Simulation summary

LAK on r²SCAN geometries gives a Ga atom (bonded to 5 O; 2.61 Å from the defect) at an O vacancy holding two H (charge +2; as one H on metal and a hydroxyl; the missing O was bonded to 2 In, 1 Ga and 1 Zn; nearest metals Ga at 2.0 Å, In at 2.2 Å, Zn at 2.5 Å, In at 2.5 Å and Zn at 3.2 Å) in amorphous-phase InGaZnO₄ (remark: such values missed their lab check; a learned potential made the glass) a ⁷¹Ga NMR quadrupolar coupling parameter C_Q of 16.1 MHz.

HSE06 on r²SCAN geometries gives a Ga atom (bonded to 5 O; to 4 O without the defect; 3.95 Å from the defect) at an O vacancy (charge 0; the missing O was bonded to 3 Ga; nearest metals Ga at 1.5 Å, Ga at 1.7 Å, Ga at 2.2 Å, Ga at 3.3 Å and Ga at 3.5 Å) in amorphous-phase Ga₂O₃ (remark: such values missed their lab check; a learned potential made the glass) a ⁷¹Ga NMR quadrupolar coupling parameter C_Q of 11.1 MHz.

LAK on r²SCAN geometries predicts that a Ga atom (bonded to 4 O at 1.82 to 1.87 Å) (the lower in coupling of 2 such) in amorphous In-Ga-O with In:Ga = 1:2 (defect-free, quenched sample 2) (remark: such values missed their lab check; a learned potential made the glass; the sign means little, as η is near 1) has a ⁷¹Ga NMR quadrupolar coupling parameter C_Q of -18.0 MHz.